We ran r²SCAN on LaEuAl₂O₆ (space group #44) and found that its mass density is 6.86 g/cc, its energy above the lowest-energy combination of other phases is 15 meV/atom, its cohesive energy of the solid is 6.47 eV per atom and its DOS at the Fermi level is 0.08 per eV per atom.